First-principles data

Formula  Case  Theory  Remark  Initial-state In 1s binding energy relative to the average for indium in the defect-free film [eV]  Initial-state chemical shift of the In 1s XPS binding energy from the same atom's defect-free value [eV]
non-crystalline InGaZnO4  In atom (bonded to 5 O; to 6 O without the defect; 3.03 Å from the defect) at an O vacancy holding one H (charge -1; as H on metal; the missing O was bonded to 3 In and 1 Zn; nearest metals Zn at 1.5 Å, Zn at 1.7 Å, Zn at 1.8 Å, Zn at 2.4 Å and Zn at 3.2 Å)  r²SCAN  not checked against measurements; a learned potential made the glass; metals trap two of the electrons, and in HSE06 such forms are almost never as stable as charge +1; includes a lasting rearrangement of the glass; without the cell's charged background, about 0.2 eV higher per unit of positive charge; with the core hole its sign may differ  -0.03  0.06